[SCAN+rVV10] B2 IrAl in Pm-3m, -0.75% biaxial strain in the (111) plane: cell volume per atom = 13 A^3/atom
[PBEsol] MgZn5S6 in C222, -3% strain applied along the [001] axis: lowest photon energy hν with α ≥ 10 μm⁻¹ = 3.701 eV, spectral reflectance at 589 nm = 20.93 %, n(589 nm) = 2.687, absorption index k at 589 nm = 0.004, n(193 nm) = 2.302, absorption index k at 193 nm = 2.145
[PBEsol] HgIn4Sb4Se in R3m, -0.8% uniaxial strain along [11-20]: energy relative to the unstrained structure = 0.288 meV per atom, uniaxial tensile stress (negative in compression) = -0.374 GPa
[r²SCAN] Ba2MgSe2F2 in P-4m2, cell parameters taken from Ba2CdSe2F2: VRH shear modulus G = 24.40 GPa, modulus of elasticity (Hill average) = 61.91 GPa, stiffness matrix element C11 = 89.56 GPa, stiffness matrix element C12 = 16.97 GPa, stiffness matrix element C13 = 33.11 GPa
[HSE06] PbZn2SnS4 in Pmmm: density of states within about 0.2 eV of the Fermi energy = 0.137 states/eV per atom
[r²SCAN] AgGaSO in Pc, P1-type order, 50% pairs of dissimilar atoms: harmonic mean of the directional hole effective masses = 1.709 m_e, median optical transition energy = 6.237 eV, energy relative to the I212121 ordering = 16.61 meV per atom
[r²SCAN] AuZn5 in Amm2: cell volume per atom = 15 A^3/atom
[PET-OMat-S (machine-learned potential)] B2Al2NP3 in P3m1, +1% strain applied along the [11-20] axis: energy relative to the unstrained structure = 0.812 meV per atom, uniaxial tensile stress (negative in compression) = 1.956 GPa
[PBEsol] FePd6Sb in P4/mmm: density of states within about 0.2 eV of the Fermi energy = 0.702 states/eV per atom, spin polarization around the Fermi energy = -44.82 %, largest on-site spin moment = 3.345 μ_B
[PBEsol] ScMo5 in C2/m: lowest q = 0 optical phonon frequency ν_opt (minus sign if imaginary) = 147.5 cm-1
[LDA] RbLi2BrCl2 in Immm, uniaxially strained by +1.6% along [010], zero transverse strain: theoretical E_g = 4.8 eV
[mTASK] C14H4S12 in P-1, (001)-plane biaxial strain: -1% (remark: doubtful): harmonic mean of the directional hole effective masses = 2.387 m_e